Calculated properties

DFT-PBEsol predicts that FeCo₃B₄ (Pm, No. 6) has a lattice constant a of 3.899 Å, a lattice constant b of 3.026 Å, a lattice constant c of 5.127 Å, a density of 7.572 g/cm³, a mean distance to the nearest neighbour of 1.952 Å and a β of the conventional cell of 90.24 °.
DFT-PBEsol predicts that H4FeO2Cl2 (C2/m) (+3% uniaxial strain along [001]) (remark: doubtful) has an energy relative to the unstrained cell of 0.891 meV/atom.
BEEF-vdW gives Li₄RuO₄ (I4/m, No. 87) a magnetic moment of 0.3 μB per atom.
DFT-PBEsol gives HfWMn₄ (F4̄3m, No. 216) (uniaxial [111] strain of +1.5%) a volume of 13 Å³ per atom.
DD-r2SCANH gives Cd₂La₃YO₈ (Amm2, No. 38) a calculated band gap of 2.6 eV.
optB88-vdW predicts that ZrSn₂S₄Se₂ (C2/m, No. 12) (+1.5% isotropic strain within the (001) plane) has a calculated band gap of 0.0 eV.
evGW0@r2SCAN gives 2H-YCuO₂ (-4.5% isotropic strain within the (0001) plane) a calculated smallest direct gap of 4.331 eV and a median energy of the optical transitions of 8.920 eV.
DFT-PBEsol predicts that Ba₂RuZnO₆ (Fm3̄m, No. 225) (remark: not the ground state) has a density of states within about 0.2 eV of the Fermi level of 0.518 states/eV per atom, a spin polarisation near the Fermi level of 86.78 %, a shear modulus (Hill average) of 61.50 GPa, a Young's modulus (Hill average) of 161.2 GPa, a largest spin moment on one atom of 1.024 μB and a Poisson's ratio (Hill average) of 0.310.
MACE-MPA-0 (machine-learned potential) predicts that Ni4Ga3Ge (R3) (remark: without LO-TO splitting) has a highest zone-center phonon of 260 cm⁻¹.
SG4 predicts that SrLa₂SnO₆ (R3̄, No. 148) has a hole mass (harmonic mean over directions) of 1.199 m_e, a shear modulus (Hill average) of 47.73 GPa, a Young's modulus (Hill average) of 122.3 GPa, an elastic constant C11 of 201.4 GPa and an elastic constant C12 of 89.98 GPa.
SCAN predicts that NiAgAl₄ (P3m1, No. 156) (remark: doubtful) has a density of states within about 0.2 eV of the Fermi level of 0.292 states/eV per atom.
HSE06+D3(BJ) predicts that AuNCO (R-3) has a calculated band gap of 3.0 eV.